Crystal  Symmetry  System  Method  Remark  Voronoi spin population of the atom [electrons]
hafnium zirconate  Pc  (La_Hf + Y_Zr) complex, polar orthorhombic phase, Hf and Zr in alternate (001) planes, charge -1, spin 1/2, about C1 symmetry, nucleus: Hf with 7 O at 2.02 to 2.22 Å, 2.2 Å from the atom with the most spin  r2SCAN on HSE06 geometries  this charge is never the stable one; the defect's images may have set the spin's place  -0.016
monoclinic hafnium dioxide  P2_1/c  (C_O + La_Hf) complex, charge 0, spin 1/2, on the O site with 4 Hf at a mean 2.20 Å, about C1 symmetry, nucleus: La with 6 O at 2.24 to 2.45 Å and 1 C at 2.56 Å, part of the defect, 2.56 Å from the atom with the most spin  r2SCAN on HSE06 geometries  -  0.027
4H-carborundum  -  (C_Si + S_C) complex, 4H polytype, charge +1, spin 1/2, on the hexagonal site of C and the quasi-cubic site of Si, about Cs symmetry, nucleus: C with 4 Si at 1.87 to 1.90 Å, 4.34 Å from the atom with the most spin, mean of 2 alike  r2SCAN on HSE06 geometries  -  0.014